At the r2SCAN level, monoclinic AuCu₂Pt₈ (C2/m) shows a per-atom electron population of the occupied Pt(5d) states of 9.0, a Pt 5d-band center vs. E_F (occupied states) of -3.21 eV, a per-atom electron population of the occupied Cu(3d) states of 9.7, a Cu 3d-band center vs. E_F (occupied states) of -2.25 eV, a per-atom electron population of the occupied Au(5d) states of 9.6 and an Au 5d-band center vs. E_F (occupied states) of -4.52 eV.
At the r2SCAN level, tetragonal AgCuHgS₄Sn (I-4) shows a per-atom electron population of the occupied Ag(4d) states of 9.8, an Ag 4d-band center vs. E_F (occupied states) of -3.47 eV, a per-atom electron population of the occupied Cu(3d) states of 9.7, a Cu 3d-band center vs. E_F (occupied states) of -1.72 eV, a per-atom electron population of the occupied Hg(5d) states of 10 and a Hg 5d-band center vs. E_F (occupied states) of -7.13 eV.
According to r²SCAN+rVV10, cubic Bi₁₂LaRu₄ (Im-3) has an elastic stiffness constant C11 of 174 GPa, an elastic stiffness constant C12 of 44.7 GPa and an elastic stiffness constant C44 of 29.3 GPa.
According to r²SCAN+rVV10, Sr3NI3 (C2/m) has a zz component of the N electric-field-gradient tensor in its principal axis system of 1.72 ×10²¹ V/m², an electric field gradient asymmetry η at the nitrogen nucleus of 0.20, an absolute value of the nuclear quadrupole coupling constant of nitrogen of 0.850 MHz and a max. NQR freq. (N) of 0.679 MHz.
At the r²SCAN+rVV10 level, Ba4SiTeI2 (P2/m) shows a wavelength at the reflectance minimum of 480 nm and a reflectance at the dip minimum of 19 %.
At the r2SCAN level, Nb2IrB2 (Immm) shows a mean net atomic charge of Nb from Bader analysis of 1.33 e, a mean net atomic charge of Ir from Bader analysis of -1.23 e and a mean net atomic charge of B from Bader analysis of -0.71 e.
At the r2SCAN level, VMoCr2 (Fm-3m) shows a volume per atom of 13.2 A^3/atom.
At the r2SCAN level, cubic EuInPt₄ (F-43m) shows a shortest Pt–Pt distance of 2.69 Å, a nearest-neighbour Eu–Pt distance of 3.17 Å and a nearest-neighbour Pt–In distance of 3.17 Å.
At the r2SCAN level, Sr3MgSiN4 (Pnna) shows an energy offset between the first and second valence bands of 0.00 eV.
According to r²SCAN+rVV10, triclinic Hf₂Na₃PaTe₆ (P-1) has a per-atom electron population of the occupied Pa(6d) states of 2.7, a per-atom electron population of the occupied Pa(5f) states of 1.9, a Pa 5f-band center vs. E_F (occupied states) of -0.89 eV, a per-atom electron population of the occupied Hf(5d) states of 3.0, a Hf 5d-band center vs. E_F (occupied states) of -2.89 eV and a per-atom electron population of the occupied Te(5s) states of 1.7.
At the HSE06 level, monoclinic C₁₁H₁₂O₃ (C2) shows a calculated direct band gap of 3.99 eV and a calculated E_g^SOC of 3.66 eV.
At the r2SCAN level, orthorhombic InPRu₂ (Pmmn) shows a wavelength at the reflectance minimum of 600 nm and a reflectance at the dip minimum of 41 %.
At the r²SCAN+rVV10 level, BaAg2SiSe2S2 (Fmm2) shows a ∂E_g/∂p of -13.3 meV/GPa, a calculated band gap volume deformation potential of 0.64 eV, a calculated volume deformation potential of the minimum direct band gap of 3.40 eV and a bulk modulus B of 48.5 GPa.
At the r²SCAN+rVV10 level, Ba3Au8Bi3 (C2/m) shows a shortest Au–Au distance of 2.76 Å, a nearest-neighbour Au–Bi distance of 2.84 Å and a nearest-neighbour Ba–Au distance of 3.22 Å.
At the r²SCAN with spin–orbit coupling level, cubic Fe₄ZnZr (F-43m) shows a Zr orbital moment for magnetization along the a axis of -0.020 μB and a Fe orbital moment for magnetization along the a axis of 0.044 μB.
According to r²SCAN+rVV10, monoclinic Ag₃Cl₆I₂Tc (C2/m) has a calculated band gap E_g of 0.00 eV.